Compound  Symmetry  System  Theory  Remark  Surface energy [J/m2]
PdSnSe2  R-3m  (11-20) surface, 3.9 Å film  HSE06  doubtful: it includes the strain energy of another functional's geometry  0.19
Mg2LaSnGe  I4mm  (100) surface, 11.0 Å film  r2SCAN  -  1.05
(100) orthorhombic SnAg5 surface  Cmmm  thickness t = 4.2 Å  r2SCAN  -  0.88
(101) tetragonal Ru2WTa3 surface  P4/mmm  thickness t = 12.0 Å  r2SCAN  -  3.26
(001) tetragonal Ni4SrP2 surface  P42/mnm  thickness t = 3.5 Å  PBEsol  -  1.35
(100) tetragonal AlZn7 surface  I4/mmm  thickness t = 3.9 Å  r²SCAN+D3(BJ)  -  1.29
SrRh2Ga2  I4/mmm  (100) surface, 4.3 Å film  PBEsol  -  1.42
(10-10) trigonal BiLa3Se2 surface  P-3m1  thickness t = 7.6 Å  r²SCAN+D3(BJ)-ATM  -  1.12
(001) monoclinic Al3Y2Si2 surface  C2/m  thickness t = 12.9 Å  PBEsol  -  1.38
Co2SnGe  P21/c  (001) surface, 13.4 Å film  HSE06  doubtful: it includes the strain energy of another functional's geometry  2.25
(11-20) rhombohedral ZnCu2RuY4 surface  R-3m  thickness t = 7.3 Å  PBEsol  -  1.25
Cs2BaI4  C2/m  (100) surface, 13.4 Å film  LDA  doubtful: it includes the strain energy of another functional's geometry  0.11